Simulation summary

We ran DD-PBE0 on HSE06 geometries on Cr on Ga's site in zinc-blende GaP (space group F-43m) (charge -2, spin 5/2, about Td symmetry, nucleus: P with 4 Ga at 2.35 to 2.37 Å, 5.97 Å from the atom with the most spin, mean of 12 alike) (remark: the isotropic part lacks core polarization) and found that its A_iso(³¹P) is 12.3 MHz and its dipolar ³¹P hyperfine coupling T (A∥ = A_iso + 2T) is 0.76 MHz.